{"compound": "Ru", "space_group": "P63/mmc", "system": "Ti-N pair (Ti on Ru's site and interstitial N), 96-site supercell", "method": "r²SCAN", "remark": "not checked against measurements; only an order of magnitude, with no vibrational entropy", "log10 of the equilibrium pairing constant (the pairs' concentration over the product of the lone atoms', all per host atom, in dilute solution at 100 °C)": 13.4, "log10 of the equilibrium pairing constant (the pairs' concentration over the product of the lone atoms', all per host atom, in dilute solution at 400 °C)": 7.8}
{"compound": "Cu", "space_group": "Fm3̄m, #225", "system": "Mn-P complex formed by replacing two Cu atoms with one Mn and one P, 108-site supercell", "method": "r²SCAN", "remark": "not checked against measurements; only an order of magnitude, with no vibrational entropy", "log10 of the equilibrium pairing constant (the pairs' concentration over the product of the lone atoms', all per host atom, in dilute solution at 100 °C)": 2.2, "log10 of the equilibrium pairing constant (the pairs' concentration over the product of the lone atoms', all per host atom, in dilute solution at 400 °C)": 1.8}